r²SCAN gives Al5MgNi6 [Immm] a width of the photon-energy range with hyperbolic dispersion of 0.00 eV and an average interband contribution to Im(ε) in the 800–2500 nm range of 6.6.

r²SCAN gives Ga8Zn [I4/mmm] a width of the photon-energy range with hyperbolic dispersion of 0.00 eV and an average interband contribution to Im(ε) in the 800–2500 nm range of 37.

r²SCAN gives Ti5Rh4Zn [P4/mmm] a width of the photon-energy range with hyperbolic dispersion of 0.00 eV and an average interband contribution to Im(ε) in the 800–2500 nm range of 33.

r²SCAN predicts that Al6CuSi2 [P-62m] has a width of the photon-energy range with hyperbolic dispersion of 0.00 eV and an average interband contribution to Im(ε) in the 800–2500 nm range of 79.

r²SCAN gives AuGeSi [Pmm2] a width of the photon-energy range with hyperbolic dispersion of 0.60 eV and an average interband contribution to Im(ε) in the 800–2500 nm range of 11.

r²SCAN gives CuIn4Ir [I4/mcm] a width of the photon-energy range with hyperbolic dispersion of 0.00 eV and an average interband contribution to Im(ε) in the 800–2500 nm range of 42.

r²SCAN gives La2Pt3RhSn4 [P-4m2] a width of the photon-energy range with hyperbolic dispersion of 0.00 eV and an average interband contribution to Im(ε) in the 800–2500 nm range of 32.

r²SCAN gives InMg4Pt2Si [P-6m2] a width of the photon-energy range with hyperbolic dispersion of 0.24 eV and an average interband contribution to Im(ε) in the 800–2500 nm range of 18.

r²SCAN gives Sr2LaIn3 [Cmmm] a width of the photon-energy range with hyperbolic dispersion of 0.00 eV and an average interband contribution to Im(ε) in the 800–2500 nm range of 28.

r²SCAN predicts that YScPd2Ga2 [P-3m1] has a width of the photon-energy range with hyperbolic dispersion of 0.00 eV and an average interband contribution to Im(ε) in the 800–2500 nm range of 28.

r²SCAN gives PdSc2Zn3 [Fmmm] a width of the photon-energy range with hyperbolic dispersion of 0.00 eV and an average interband contribution to Im(ε) in the 800–2500 nm range of 41.

r²SCAN predicts that Ca3Pd4Sn2 [C2/m] has a width of the photon-energy range with hyperbolic dispersion of 0.16 eV and an average interband contribution to Im(ε) in the 800–2500 nm range of 28.

r²SCAN gives CaLaPd10 [Pmmm] a width of the photon-energy range with hyperbolic dispersion of 0.00 eV and an average interband contribution to Im(ε) in the 800–2500 nm range of 36.

r²SCAN gives HfIn5Mg4 [P4/mmm] a width of the photon-energy range with hyperbolic dispersion of 0.00 eV and an average interband contribution to Im(ε) in the 800–2500 nm range of 60.

r²SCAN gives In3Pt2TiY2 [Amm2] a width of the photon-energy range with hyperbolic dispersion of 0.00 eV and an average interband contribution to Im(ε) in the 800–2500 nm range of 39.

r²SCAN gives CaPt4Sb3Sr2 [P-4m2] a width of the photon-energy range with hyperbolic dispersion of 0.00 eV and an average interband contribution to Im(ε) in the 800–2500 nm range of 21.